When NaZn₂GaO₄ (Pmn2₁, #31) is calculated with r2SCAN, the cell volume per atom is 12.3 Å3/atom.
When MgZrGa₂ (P4/mmm, #123) is calculated with PBEsol, the cell volume per atom is 17.5 Å3/atom.